Calculated properties

Zr2PdNiCu2In2 (P-4m2) / HSE06 / formation energy per atom: -0.52 eV per atom
La2CdPbO4Br2 (Amm2) / r²SCAN / formation energy per atom: -2.42 eV per atom
Ag3CoAl4 (P4/mmm) / MACE-MPA-0 (machine-learned potential) / formation energy per atom: -0.17 eV per atom
ZrIrSb (F-43m) / r2SCAN+D3(BJ)+SOC / formation energy per atom: -1.10 eV per atom
Ba2TiMnO6 (Fm-3m) / HSE06 (remark: not the ground state) / formation energy per atom: -2.70 eV per atom
TiMoPtAl3 (Amm2) / PET-OMat-S (machine-learned potential) / formation energy per atom: -0.58 eV per atom
MgRh3In2 (P-3m1) / HSE06 (remark: doubtful: it includes the strain energy of another functional's geometry) / formation energy per atom: -0.75 eV per atom
AlTe (R-3m) / r2SCAN+D3(BJ) / formation energy per atom: -0.43 eV per atom